Simulation summary

compound; case; method; remark; result
the gas-phase dissociation HfF(OH)3 → HfF(OH)2 + OH; -; B2GP-PLYP-D3(BJ)//ωB97X-D3(BJ); not checked against measurements; bond dissociation energy at 0 K 5.71 eV
[Al(C₄H₅NO₄)(H₂O)₃]+ in aqueous media; "octahedral, singlet, ligand bound by 1 amine N and 2 carboxyl O; ligand, in any protonation state: iminodiacetate"; ωB97M-V/SMD//B3LYP-D4 with no outer waters; -; "Wiberg bond order of the Al–O(carboxyl) bond 0.45; Wiberg index of the aluminum–amine nitrogen bond 0.32; lowest Al–H2O bond order (Wiberg) 0.34; largest Al–water Wiberg bond order 0.38"